First-principles data

[r2SCAN+rVV10] Pnma YScO3(001) on Pm-3m NiAl(110) (remark: this method missed its lab check): electronic permittivity of the film along the normal = 4.43
[r2SCAN+rVV10] Fm-3m ZrO2(111), distorted by relaxation, on P-6m2 WN(0001) (remark: this method missed its lab check): electronic permittivity of the film along the normal = 5.19
[r2SCAN+rVV10] Ia-3 Lu2O3(110) on Im-3m Ta(110) (remark: this method missed its lab check): electronic permittivity of the film along the normal = 3.93
[r2SCAN+rVV10] Pnma SrZrO3(010) on Fm-3m Al(100) (remark: this method missed its lab check): electronic permittivity of the film along the normal = 4.31
[r2SCAN+rVV10] SiO2(100) [P41212] on a Fe(110) substrate (remark: this method missed its lab check): electronic permittivity of the film along the normal = 2.27
[r2SCAN+rVV10] ferroelectric orthorhombic HfO2(100) on a TaC(100) substrate (remark: this method missed its lab check): electronic permittivity of the film along the normal = 4.64
[r2SCAN+rVV10] LaLuO3(100) on a WSe2 monolayer substrate (remark: this method missed its lab check): electronic permittivity of the film along the normal = 4.44
[r2SCAN+rVV10] CaF2(110) on a body-centered cubic W(110) substrate (remark: this method missed its lab check): electronic permittivity of the film along the normal = 2.21
[r2SCAN+rVV10] t-HfO2(001) (distorted by relaxation) on a cubic TaN(100) substrate (remark: carriers leaked into the film; this method missed its lab check): electronic permittivity of the film along the normal = 4.59
[r2SCAN+rVV10] La2SiO5(010) on a Pt(111) substrate, which rearranged (remark: this method missed its lab check): electronic permittivity of the film along the normal = 3.66
[r2SCAN+rVV10] cubic ZrO2(110) on a body-centered cubic W(110) substrate (remark: this method missed its lab check): electronic permittivity of the film along the normal = 5.33
[r2SCAN+rVV10] LaOF(001) on a Mo2N(001) substrate (remark: this method missed its lab check): electronic permittivity of the film along the normal = 3.15
[r2SCAN+rVV10] epitaxial SrZrxTi1−xO3 (x = 0.75) on a Ge(001) substrate, with 0 added O atoms (remark: not checked against measurements): electronic permittivity of the film along the normal = 4.48
[r2SCAN+rVV10] LaOF(001) on a Ru(10-10) substrate (remark: this method missed its lab check): electronic permittivity of the film along the normal = 3.15
[r2SCAN+rVV10] LaLuO3(111) on a Cu(110) substrate (remark: this method missed its lab check): electronic permittivity of the film along the normal = 4.44
[r2SCAN+rVV10] t-ZrO2(101) on an Al(111) substrate (remark: this method missed its lab check): electronic permittivity of the film along the normal = 5.12